Calculated properties

Task: estimate the PBEsol result for the scandium titanium arsenide ScTi₂As [Cmcm] (remark: without LO-TO splitting).
Answer: top optical phonon 295 cm-1

Q: What does r²SCAN give for BeMg₂SSe₂ [Imm2] (remark: without LO-TO splitting)?
A: The top optical phonon is 512 cm-1.

Task: estimate the PET-OMat-S (machine-learned potential) result for Hf3Nb3Pt2 [Pmm2] (remark: without LO-TO splitting).
Answer: top optical phonon 270 cm-1

Q: What does GFN1-xTB (tight binding) give for Ga₂In₄P₅As [P3m1] (remark: without LO-TO splitting)?
A: The top optical phonon is 370 cm-1.

Task: estimate the LC-ωPBE result for the lithium strontium chromium oxide Li₂SrCrO₄ [I4̄2m] (remark: without LO-TO splitting).
Answer: top optical phonon 776 cm-1

Q: What does PET-OMat-S (machine-learned potential) give for the Sc-Os-Cu compound Sc₂OsCu [P4/mmm] (remark: without LO-TO splitting)?
A: The top optical phonon is 299 cm-1.

Q: What does LDA give for the tungsten manganese germanide WMn₂Ge [P4/mmm] (remark: without LO-TO splitting)?
A: The top optical phonon is 318 cm-1.

Q: What does WC give for a sheet of niobium disulfide (+2% in-plane uniaxial strain perpendicular to the shortest lattice vector, other dimensions fixed) (remark: without LO-TO splitting)?
A: The top optical phonon is 394 cm-1.

Task: estimate the SevenNet-l3i5 (machine-learned potential) result for Mo₄Cr₃WMn₄Mg₄ [P4̄3m] (remark: without LO-TO splitting).
Answer: top optical phonon 277 cm-1

Task: estimate the GFN1-xTB (tight binding) result for the tungsten titanium sulfide WTiS₄ [Cm] (remark: doubtful: it relaxed to a cell whose proportions differ from the given one's by over 8%; without LO-TO splitting).
Answer: top optical phonon 401 cm-1

Task: estimate the PBEsol+D3 result for the strontium cadmium arsenide SrCd₂As₂ [P3̄m1] (remark: without LO-TO splitting).
Answer: top optical phonon 177 cm-1

Task: estimate the PET-OMat-S (machine-learned potential) result for the Mg-La-Pt-Pd compound Mg₃La₃Pt₂Pd [P6̄2m] (remark: without LO-TO splitting).
Answer: top optical phonon 252 cm-1